Computed values

| formula | system | theory | remark | assigned motion's contribution to the vibrational band [%] |
|---|---|---|---|---|
| amorphous SiO2 slab bearing 4.1 OH per square nanometer of surface | band of the wag of CH2 bonded to C and N (2 modes per cell) at the reacting site after the step O-H* + O-Hf(NEtMe)3* → (O)2Hf(NEtMe)2* + HNEtMe (earlier: Hf(NEtMe)4 binds at O-H and loses NEtMe as HNEtMe), 1.5 nm² surface cell | r2SCAN+rVV10 | one small patch, and a learned potential made the glass; the product may have lower forms | 70 |
| bare β-Si3N4(0001) | band of the scissor of CH2 bonded to C and N (mixed with the antisymmetric deformation of CH3 bonded to C; the higher in wavenumber of 2 such; one mode per cell) at the reacting site after the step Hf(NEtMe)4 → Hf(NEtMe)3* + NEtMe*, 1.5 nm² cell | r2SCAN+rVV10 | the product may have lower forms | 53 |
| Si(110) covered with hydrogen except at the reacting site | band of the Si-Si stretch of SiH3 bonded to Si (mixed with the motion of the slab's own bonds; Si-Si stretch of SiH2 bonded to two Si; one mode per cell) at the reacting site after the step Si2H6(g) → Si2H5* + H* (at two bonded surface atoms (bare Si and bare Si)), 1.3 nm² surface cell | r2SCAN+rVV10 | the product may have lower forms; less sure, as it couples to atoms that were held | 41 |
| hydroxylated (-111) surface of monoclinic HfO2 with 2.3 terminal OH/nm² and 2.3 bridging OH/nm² | band of the rock of CH3 bonded to Si (the highest in wavenumber of 3 such; 3 modes per cell) at the reacting site after the step O-H* + SiMe3(NMe2) → O-SiMe3* + HNMe2, 1.3 nm² surface cell | r2SCAN+rVV10 | the product may have lower forms | 71 |